DFT results

[r2SCAN+SOC] monoclinic Al2MnSe2S2 [No. 5]: magnetocrystalline anisotropy coefficient = 0.021 MJ/m³, magnetocrystalline anisotropy energy = 0.022 meV per magnetic atom
[r2SCAN+rVV10] tetragonal TiAg2K2S4 [No. 132]: m_n* parallel to the (001) plane = 1.5 m_0, effective electron mass in the c direction = 1.1 m_0
[GW (G0W0 from r2SCAN)] orthorhombic NiLa4LiO8 [No. 65]: calculated bandgap = 2.93 eV
[r2SCAN] rhombohedral Al4Zr2HfC6 [No. 166]: Fermi-level DOS including spin-orbit effects = 0.14 per eV per atom, cohesion energy calculated with SO coupling = 6.54 eV/atom
[r2SCAN+rVV10] monoclinic AuFeSb6 [No. 12]: average atomic basin volume of iron from Bader analysis = 13.5 Å³, average atomic basin volume of gold from Bader analysis = 24.2 Å³, average atomic basin volume of antimony from Bader analysis = 27.5 Å³
[r2SCAN+U] orthorhombic InFeCaO4 [No. 63]: shear modulus of elasticity = 30.3 GPa, modulus of elasticity = 83.1 GPa, negative ratio of transverse to axial strain = 0.37, density = 4.65 g/cc, bulk modulus = 102 GPa, universal anisotropy index (5G_V/G_R + K_V/K_R − 6) = 3.1
[r2SCAN] La3YAl2 [Pmc21]: calculated bandgap = 0.00 eV
[r2SCAN] rhombohedral AcLaN2 [No. 166]: Fermi-level DOS including spin-orbit effects = 0.02 per eV per atom
[r2SCAN] Mg3Ag3Al2 [Immm]: average atomic basin volume of magnesium from Bader analysis = 6.2 Å³, average atomic basin volume of silver from Bader analysis = 28.3 Å³, average atomic basin volume of aluminum from Bader analysis = 19.1 Å³
[r2SCAN] tetragonal ordered CaAu2In0.5Al1.5 [No. 115]: CIE L* = 87, redness (a*) = -5, CIE 1976 b* coordinate = 3, C* value in CIELAB color space = 6
[r2SCAN] cubic FeMn2Ti [No. 216]: mean net atomic charge of Ti from Bader analysis = 1.20 e, mean net atomic charge of Mn from Bader analysis = -0.18 e, mean net atomic charge of Fe from Bader analysis = -0.85 e
[r2SCAN+U+rVV10] tetragonal WTl2OCl5 [No. 107]: ab-plane hole mass = 3.2 m_0, effective mass of holes in the c direction = 1.4 m_0